Simulation summary

- Ga$_4$N$_2$PSb in Cm, monoclinic: DFT-PBEsol density of states N(E) averaged over approximately E$_F$ ± 0.2 eV 0.248 states/eV per atom
- Nb3Au in Pm-3n, +3% biaxial strain in the (111) plane, other dimensions held: HISS density of states N(E) averaged over approximately E$_F$ ± 0.2 eV 1.069 states/eV per atom, E(ε) − E(0) 40.47 meV atom⁻¹, half-trace of the in-plane stress tensor (compression negative) 11.63 GPa
- TaTiV2N4 in Pmm2: r2SCAN+SOC density of states N(E) averaged over approximately E$_F$ ± 0.2 eV 0.542 states/eV per atom
- NbMoPt$_4$ in Pmmm, orthorhombic: DFT (LDA) density of states N(E) averaged over approximately E$_F$ ± 0.2 eV 0.598 states/eV per atom
- CsZn4BiAs2 in P4/mmm, +2% uniaxial strain along [001], other dimensions held: DFT-PBEsol density of states N(E) averaged over approximately E$_F$ ± 0.2 eV 0.169 states/eV per atom, E(ε) − E(0) 1.458 meV atom⁻¹, σ$_{uniaxial}$ (tensile > 0) 0.896 GPa
- MnOsAl in P4/nmm, tetragonal: DFT-PBEsol density of states N(E) averaged over approximately E$_F$ ± 0.2 eV 0.882 states/eV per atom
- MoIr in Cmmm, orthorhombic: WC density of states N(E) averaged over approximately E$_F$ ± 0.2 eV 0.874 states/eV per atom, mean magnitude of the group velocity on the Fermi surface 3.699 10⁵ m/s
- Hf6PtAl2 in P-62m, -2% biaxial strain in the (11-20) plane: HISS density of states N(E) averaged over approximately E$_F$ ± 0.2 eV 0.503 states/eV per atom, E(ε) − E(0) 12.37 meV atom⁻¹, half-trace of the in-plane stress tensor (compression negative) -5.133 GPa
- NiSi in P4/nmm: DFT-HSE06 density of states N(E) averaged over approximately E$_F$ ± 0.2 eV 0.211 states/eV per atom, mean magnitude of the group velocity on the Fermi surface 7.595 10⁵ m/s
- ZnVN2 in R-3m: r2SCAN+D3(BJ)-ATM density of states N(E) averaged over approximately E$_F$ ± 0.2 eV 0.626 states/eV per atom, mean magnitude of the group velocity on the Fermi surface 2.783 10⁵ m/s
- Ti$_6$SiAs in Pm-3, cubic: DFT-r2SCAN density of states N(E) averaged over approximately E$_F$ ± 0.2 eV 1.383 states/eV per atom
- TaNi$_2$Si$_2$ in I4/mmm, tetragonal: DFT-r2SCAN density of states N(E) averaged over approximately E$_F$ ± 0.2 eV 0.449 states/eV per atom
- Nb5Ga in P2/m: optPBE-vdW density of states N(E) averaged over approximately E$_F$ ± 0.2 eV 0.896 states/eV per atom
- V$_5$Al in Cmmm, orthorhombic, at 20 GPa: DFT-HSE06 density of states N(E) averaged over approximately E$_F$ ± 0.2 eV 0.558 states/eV per atom
- Hf$_2$NbC$_3$ in P-3m1, trigonal: DFT-r2SCAN density of states N(E) averaged over approximately E$_F$ ± 0.2 eV 0.247 states/eV per atom, free-carrier plasma energy averaged over all directions 4.800 eV, free-carrier plasma energy in the ab plane 4.858 eV, c-axis Drude plasma frequency 4.682 eV, ⟨ρλ⟩ (orientational average) 14.28 10⁻¹⁶ Ω m², bulk resistivity × MFP, basal plane 13.98 10⁻¹⁶ Ω m²
- TiRhNi$_2$ in I4/mmm, tetragonal, on the lattice of TiRhCu2: r2SCAN+rVV10 density of states N(E) averaged over approximately E$_F$ ± 0.2 eV 0.638 states/eV per atom, mean magnitude of the group velocity on the Fermi surface 2.715 10⁵ m/s, spin polarisation near the Fermi level -50.73 %, highest spin magnetic moment among all atomic sites 0.582 Bohr magnetons